[r²SCAN] BeHgMg2Se4 in R3m, on the lattice of BeHgMg2S4 (remark: without LO-TO splitting): ω_max(Γ) = 579 cm⁻¹